Computed values

orthorhombic intermetallic TiNi3Au2 [Cmmm, No. 65] / r²SCAN+rVV10 / V/N: 13.3 A^3/atom